Calculated properties

According to HSE06 hybrid DFT, Ga_Al near the a-Al₂O₃/a-InGaZnO₄ interface (z = 1.3 Å into a-Al₂O₃ (z = 0 at interface 2), bonding neighbors: 4 O) (remark: one site in one model) has a total spin magnetization in charge state 0 of 0.00 μ_B, a closest-neighbor bond length of the Ga atom, to O, charge state 0 of 1.794 Å and a Q(Ga) from IAO analysis, charge state 0 of 1.11 e.
At the r²SCAN on HSE06 geometries level, Cl on O's site next to N on O's site in monoclinic ZrO2 in P21/c (charge -1, spin 1/2, on the O site with 4 Zr at a mean 2.21 Å and the O site with 3 Zr at a mean 2.09 Å, about C1 symmetry, nucleus: Zr with 7 O at 2.06 to 2.28 Å, 3.11 Å from the atom with the most spin) shows a Voronoi spin population of the atom of 0.172 electrons.
According to DD-r²SCAN, Pt on the Al site in α-Al₂O₃ (most stable geometry for each charge state) (remark: not checked against measurements) has a defect relaxation volume for q = 0 of 8.9 Å3.
According to PBEsol ΔSCF on r²SCAN+rVV10 geometries, a surface Zn atom (bonded to 4 O; 2.6 Å below the adsorbate-free surface's top heavy atom) beside the adsorbed product of the step O-BCl2* + H2O → O-BCl(OH)* + HCl (earlier: BCl3 binds at O-H and loses Cl as HCl) on amorphous InGaZnO4 with 6.9 OH per nm² (coverage 0.86 per nm²) (remark: its lab check passed, but had no case like this; one small patch, and a learned potential made the glass; the surface is metastable, as it has a lower form; the product may have lower forms) has a Zn 2p3/2 CLS relative to the substrate component of 0.21 eV.
According to r²SCAN on r²SCAN+rVV10 geometries, an unsupported 6-cation-layer slab model of the (111) surface of cubic fluorite CeO₂ (Fm-3m) (1 Hf_Ce in a bare 1×2 cell of 102 Å², dopants in the innermost layers) (remark: not checked against measurements) has a solution energy (taking up monoclinic HfO2 and giving off fluorite CeO2) of 0.787 eV per Hf and a magnitude of the change in the vacuum-level step ΔE_vac due to doping of 0.00 eV.
At the HSE06 (partly with r²SCAN force constants) + T-matrix and Boltzmann transport level, the Mn interstitial in 3C-SiC (+2 charge state with 5 unpaired e⁻, excluding scattering by free carriers) (remark: the same calculation in r2SCAN missed its lab check on dopants that give free carriers; the defect's scattering is probably a little low; leaves out scattering by the defect's spin or reorientation; may not be converged in the phonon mesh; rough, as it's largely extrapolated to long waves) shows a κ_L at 300 K with 1 × 10²¹ defects/cm³ of 91.3 W/mK.
At the DFT (PBEsol) level, the band of the O-H stretch of OH bonded to Si (one mode per cell) at the reacting site before the step O-SiMe3* + ZnEt2 → O-ZnEt* + SiMe3Et (earlier: SiMe3(NMe2) binds at O-H and loses NMe2 as HNMe2) on OH-terminated α-cristobalite SiO₂(101) with 4.9 single Si-OH groups per nm² (supercell cross-section 1.6 nm²) shows an average bond length for the stretching mode of 0.975 Å.
At the LAK on r²SCAN geometries level, an O atom (bonded to 1 In and 2 Ga at 1.84 to 2.13 Å) in In-Ga-Zn oxide (amorphous, 1:4:1 metal atomic ratio) (melt-quench model no. 6, without defects) (remark: such values missed their lab check; a learned potential made the glass) shows a ¹⁷O quadrupole coupling constant (C_Q) of 5.24 MHz.
At the HSE06 hybrid DFT level, Si on Hf's site next to interstitial N in monoclinic HfO2 in P21/c (charge +2, spin 1/2, about C1 symmetry, nucleus: O with 1 N at 1.32 Å and 3 Hf at 2.26 to 2.74 Å, 1.32 Å from the atom with the most spin) shows an integrated p spin density inside the atomic PAW sphere of 0.089 electrons.
According to r²SCAN-D4/SMD//B3LYP-D4, the oxidation of the Si-Si bond of SiH₂-Si by H₂O₂ with HF in water, on an edge of a ten-atom silicon cage capped with H as on a (100) face (cluster model) (one-step oxidation by 1 molar preassociated etchant with 3 added explicit waters) (remark: this method missed its lab check) has a ΔG‡ at 25 °C (maximum rise in G from the reactants or any prior minimum) of 82.9 kJ/mol and a per-bond log10 TST rate (rate in s⁻¹) for 1 M preassociated etchant at T = 25 °C of -1.7.
According to r²SCAN with HSE06 band edges, Ir on the Te site in paratellurite (TeO₂) (growth conditions chosen to minimise the dopant's formation energy, chemical potentials of -0.66 eV (Ir) and -0.97 eV (Te) referenced to the elements) (remark: the defect may not keep this charge in a larger cell; not checked against measurements) has an E_f(q = +3, E_F = E_VBM) of 0.79 eV.
According to r²SCAN+rVV10//rev-vdW-DF2, the reaction Ir(acac)(CO)2* + O* → Ir(CO)2* + CH3C(O)2CHC(CH3)O* on Ir(111) precovered with 7.4 O per nm² (1.61 nm² cell, acac: acetylacetonate) (remark: the same calculation in rev-vdW-DF2 missed its lab check on clean surfaces' barriers; the barrier may be far too high, as the path may not begin at the reactant's lowest pose; the barrier may be too low, as DFT didn't follow the whole path; DFT didn't follow the whole path) has a reaction barrier referenced to the separately adsorbed reactants of 2.81 eV.
At the ωB97M-V/SMD//B3LYP-D4 level, TS1 for Al–P cleavage by HF in the AlP cluster model AlCl₂(H₂O)-PH₂ in aqueous solution (3 further explicit waters, etchant at 1 mol/L, a path on which the metal first binds the new group; at this point: 3 H transfers) shows a Wiberg bond index (WBI) for the Al-P bond to the departing group of 0.65, an intrinsic atomic orbital partial charge on the central aluminum atom of 1.05 e and a leaving P atom charge (IAO) of -0.12 e.
According to PBEsol (partly with r²SCAN force constants) + T-matrix and Boltzmann transport, the C interstitial in c-BN (-1 charge state with 1 unpaired e⁻, excluding scattering by free carriers) (remark: the same calculation in r2SCAN missed its lab check on dopants that give free carriers; the defect's scattering is probably a little low; leaves out scattering by the defect's spin or reorientation; from a small supercell, whose images affect the defect strongly) has a concentration of defects at which the phonon thermal conductivity at 300 K falls by 10% of 4.3e+18 per cm³ and a concentration of defects at which the phonon thermal conductivity at 300 K falls by 50% of 6.8e+19 per cm³.
At the r2SCAN meta-GGA level, a complex of an Al substitutional and an Al substitutional in diamond cubic Si (net spin moment: 1 μB for charge -1, 0 μB for charge -2) (remark: the pair isn't bound at some charges; one charge would lose its carrier to a band; such values missed their lab check) shows a luminescence band width at 0 K for capture of a hole by the defect with charge -2 of 0.16 eV.
At the ωB97X-D3(BJ) level, the reaction of RhF₆ with HCOOH to form Rh(HCOO)F₅ and HF in the gas phase shows a transition-state entropy at 298 K and 1 bar (relative to the separated reactants, quartet path, step 3 of 3) of -110.4 J/(mol K) and a zero-point contribution to the transition-state enthalpy (relative to the separated reactants, quartet path, step 3 of 3) of -10.7 kJ/mol.